{"formula": "PtP4F12", "sg": "I-43m", "xc": "DFT-HSE06", "calculated smallest direct band-gap energy Eg,dir [eV]": 6.40, "bandgap calculated with spin–orbit coupling (SOC) [eV]": 6.34, "calculated minimum direct band gap with spin-orbit coupling [eV]": 6.34}
{"formula": "triclinic K2TaI2Br4", "sg": "P-1, #2", "xc": "DFT-HSE06", "calculated smallest direct band-gap energy Eg,dir [eV]": 1.34}
{"formula": "monoclinic Li2FeP2O7", "sg": "P21, #4", "xc": "DFT-HSE06", "calculated smallest direct band-gap energy Eg,dir [eV]": 4.18}
{"formula": "pinchite (Hg5O4Cl2)", "xc": "DFT-r2SCAN", "calculated smallest direct band-gap energy Eg,dir [eV]": 0.71, "bandgap calculated with spin–orbit coupling (SOC) [eV]": 0.57}
{"formula": "monoclinic Cs3AcBi2Se6", "sg": "C2/m, #12", "xc": "r2SCAN+rVV10", "calculated smallest direct band-gap energy Eg,dir [eV]": 2.38, "bandgap calculated with spin–orbit coupling (SOC) [eV]": 1.77}
{"formula": "monoclinic Cu3AsSe2S2", "sg": "C2, #5", "xc": "DFT-HSE06", "calculated smallest direct band-gap energy Eg,dir [eV]": 0.37, "bandgap calculated with spin–orbit coupling (SOC) [eV]": 0.23, "calculated minimum direct band gap with spin-orbit coupling [eV]": 0.36}
{"formula": "orthorhombic CaV2O5", "sg": "Cmcm, #63", "xc": "DFT-HSE06", "calculated smallest direct band-gap energy Eg,dir [eV]": 3.58}
{"formula": "monoclinic InVO4", "sg": "C2/m, #12", "xc": "GW (G₀W₀@r2SCAN)", "calculated smallest direct band-gap energy Eg,dir [eV]": 5.36, "Z_VBM": 0.74, "quasiparticle weight at the conduction band minimum": 0.75, "bandgap calculated with spin–orbit coupling (SOC) [eV]": 5.24, "calculated minimum direct band gap with spin-orbit coupling [eV]": 5.36}
{"formula": "cubic TlAlO2", "sg": "Fd-3m, #227", "xc": "DFT-HSE06", "calculated smallest direct band-gap energy Eg,dir [eV]": 3.71, "bandgap calculated with spin–orbit coupling (SOC) [eV]": 2.87, "calculated minimum direct band gap with spin-orbit coupling [eV]": 2.87}
{"formula": "RbHgPd2F8", "sg": "P-1", "xc": "DFT-HSE06", "calculated smallest direct band-gap energy Eg,dir [eV]": 0.66}
{"formula": "Li2TlGaSe4", "sg": "I-4", "xc": "DFT-HSE06", "calculated smallest direct band-gap energy Eg,dir [eV]": 2.20, "bandgap calculated with spin–orbit coupling (SOC) [eV]": 2.07, "calculated minimum direct band gap with spin-orbit coupling [eV]": 2.07}
{"formula": "GdScO2", "sg": "R-3m", "xc": "DFT-HSE06", "calculated smallest direct band-gap energy Eg,dir [eV]": 0.84}
{"formula": "C18H26MgN8O10S2", "sg": "P-1", "xc": "DFT-HSE06", "calculated smallest direct band-gap energy Eg,dir [eV]": 4.50, "bandgap calculated with spin–orbit coupling (SOC) [eV]": 4.44}
{"formula": "HgO2", "sg": "C2/m", "xc": "DFT-HSE06", "calculated smallest direct band-gap energy Eg,dir [eV]": 2.79, "bandgap calculated with spin–orbit coupling (SOC) [eV]": 1.85, "calculated minimum direct band gap with spin-orbit coupling [eV]": 2.79}
{"formula": "triclinic Li7FeO5F", "sg": "P1, #1", "xc": "r2SCAN+U", "calculated smallest direct band-gap energy Eg,dir [eV]": 1.02}
{"formula": "monoclinic CuGeSbO5", "sg": "C2/c, #15", "xc": "DFT-HSE06", "calculated smallest direct band-gap energy Eg,dir [eV]": 0.86, "bandgap calculated with spin–orbit coupling (SOC) [eV]": 0.71, "calculated minimum direct band gap with spin-orbit coupling [eV]": 0.86}
{"formula": "monoclinic Li4MgTeO6", "sg": "C2, #5", "xc": "DFT-r2SCAN", "calculated smallest direct band-gap energy Eg,dir [eV]": 4.55, "bandgap calculated with spin–orbit coupling (SOC) [eV]": 4.28}
{"formula": "monoclinic K2SrPaSe4", "sg": "P2/m, #10", "xc": "DFT-HSE06", "calculated smallest direct band-gap energy Eg,dir [eV]": 2.30}
{"formula": "monoclinic Cu2CdI2Br2", "sg": "P2, #3", "xc": "DFT-HSE06", "calculated smallest direct band-gap energy Eg,dir [eV]": 2.35, "bandgap calculated with spin–orbit coupling (SOC) [eV]": 2.21, "calculated minimum direct band gap with spin-orbit coupling [eV]": 2.21}
{"formula": "trigonal Cs3AgCd2F9", "sg": "P-3m1, #164", "xc": "DFT-HSE06", "calculated smallest direct band-gap energy Eg,dir [eV]": 1.39}
{"formula": "orthorhombic LuPoBr", "sg": "Pmmn, #59", "xc": "DFT-HSE06", "calculated smallest direct band-gap energy Eg,dir [eV]": 1.66, "bandgap calculated with spin–orbit coupling (SOC) [eV]": 0.97, "calculated minimum direct band gap with spin-orbit coupling [eV]": 1.21}
{"formula": "rhombohedral UNpO4", "sg": "R-3m, #166", "xc": "DFT-HSE06", "calculated smallest direct band-gap energy Eg,dir [eV]": 1.89}
{"formula": "cubic Tl6VBr8", "sg": "Fm-3m, #225", "xc": "DFT-HSE06", "calculated smallest direct band-gap energy Eg,dir [eV]": 2.34, "bandgap calculated with spin–orbit coupling (SOC) [eV]": 2.13}
{"formula": "CsSnIO6", "sg": "P312", "xc": "DFT-HSE06", "calculated smallest direct band-gap energy Eg,dir [eV]": 4.31, "bandgap calculated with spin–orbit coupling (SOC) [eV]": 4.17, "calculated minimum direct band gap with spin-orbit coupling [eV]": 4.30}